{"formula": "hexagonal PdY8", "sg": "P-62m", "case": "-0.8% equibiaxial strain in (0001)", "xc": "r²SCAN", "calculated band gap Eg [eV]": 0.00}
{"formula": "monoclinic Ni4InCo", "sg": "Pm", "xc": "r²SCAN", "V/N [A^3/atom]": 12.2}
{"formula": "monoclinic SbAs3Te6", "sg": "P21/m", "xc": "r²SCAN", "electron effective mass m* [m_e]": 0.22}
{"formula": "cubic GaNiIrFe", "sg": "F-43m", "xc": "r²SCAN", "DOS near EF (about ±0.2 eV) [states/eV per atom]": 0.870, "average band velocity magnitude at EF [10⁵ m/s]": 2.869, "spin polarization near the Fermi level [%]": -57.20, "maximum local spin moment [μB]": 3.246}